Simulation summary

single O_Si defect 1.9 Å beneath the Si-terminated NbSi₂(101̄2) surface, O does not stay on-site when relaxed / BEEF-vdW on rescaled rev-vdW-DF2 geometries (remark: the same calculation in rev-vdW-DF2 missed its lab check on pure metals; metastable, as a structure with a displaced host atom lies lower) / O_Si defect formation energy with chemical potentials from gas-phase H₂O minus H₂ for O and the elemental solid for Si: 1.68 eV / ΔE_seg (this site minus the equivalent site at 4.1 Å depth): -1.19 eV
Ti substituting for Al at the metastable form of the Σ5 (310)[001] symmetric tilt grain boundary in θ-CuAl2, one solute atom per 0.91 nm² / DFT-PBEsol (remark: not checked against measurements) / segregation energy at the most stable site, relative to a substitutional site in bulk CuAl₂ (negative = favorable segregation): -0.76 eV
wurtzite AlN with Sc on 33.3% of the cation sites, (0001) film at -1% biaxial strain, one quasi-random Al32Sc16N48 cell / r2SCAN+rVV10 (remark: this method missed its lab check) / high-frequency dielectric constant perpendicular to the c axis: 4.95 / high-frequency dielectric constant parallel to the c axis: 5.18
layered hexagonal phase of GaN with silicon on 12.5% of the cation sites and a compensating cation-vacancy concentration of 4.17% of those sites, constrained to stay flat, fully relaxed Ga₄₀Si₆N₄₈ supercell, one special quasi-random structure / r2SCAN+rVV10 / average AIM (Bader) charge of Ga: 1.71 e / average AIM (Bader) charge of Si: 3.14 e / average AIM (Bader) charge of N: -1.81 e
gas-phase dissociation Se(NMe2)(OH)⁻ → Se(OH)⁻ + NMe2 / ωB97M-V//ωB97X-D3(BJ) (remark: not checked against measurements) / D(0 K): 0.71 eV
the gas-phase dissociation ZrCl3(OPh)⁺ → ZrCl2(OPh)⁺ + Cl / ωB97M-V//ωB97X-D3(BJ) (remark: not checked against measurements) / D(0 K): 3.68 eV
fragmentation Ta(NH)I₃(a) → TaI₃(a) + NH(a) on (101̄1)-oriented ε-TaN with nitrogen termination / harmonic transition-state theory on optB88-vdW//rev-vdW-DF2 (remark: the same calculation in rev-vdW-DF2 missed its lab check on barriers; only an estimate, as no saddle converged; a reactant or product has no intact minimum) / log10 of the site-normalized backward rate constant in s⁻¹ at unit coverages, 300 °C: 4.5
free-standing (100) slab of antipolar orthorhombic (Pbca) HfO₂ with 6 cation layers, H₂O adsorbed on both surfaces at 4 per 26 Å² each, indexed to lattice parameters 10.0, 5.2 and 5.0 Å / r2SCAN+rVV10 (remark: not checked against measurements) / d_1,2 (cation layers numbered from the surface, mean of both surfaces): 2.295 Å / d_2,3 (cation layers numbered from the surface, mean of both surfaces): 2.687 Å / d_3,4 (cation layers numbered from the surface, mean of both surfaces): 2.302 Å
α-alumina (R3̄c, No. 167), defect pair of substitutional Si on the Al site and substitutional Si on the Al site, charge -2, atom: Si with 3 O at 1.64 Å and 1 Si at 2.17 Å, part of the defect / PBEsol ΔSCF on r2SCAN geometries (remark: such values missed their lab check; the frozen core may make Si's shifts 10 to 20% too large) / Si 2p core-level shift with respect to Si_Al in the +1 charge state: -3.33 eV
SiCl₃ adsorbed on tetragonal MoSi₂(110) with mixed Mo/Si termination / rev-vdW-DF2 / net QTAIM charge on the adsorbate: -0.64 e / adsorption-induced work function shift Δφ for a surface area of 1.25 nm² per adsorbate: 0.51 eV / ω_max of the adsorbate (harmonic): 513 cm^-1
bare Ru(0001), AlCl3 adsorbed on a full inhibitor layer of butanethiol (bound by BuSH → C4H9S* + ½ H2; 5.7 per nm²), less one molecule per cell,, 1.57 nm² cell, gas at 10 Pa / transition-state theory on r2SCAN+rVV10 (remark: not checked against measurements; with estimated vibrations) / log10 θeq of the intact molecule at 250 °C, neglecting reactions: 0.0
gaseous SiO, name: silicon monoxide / ωB97M-V//ωB97X-D3(BJ) (remark: not checked against measurements; more diffuse functions might bind the anion more) / adiabatic EA: 0.00 eV / anion VDE: 0.05 eV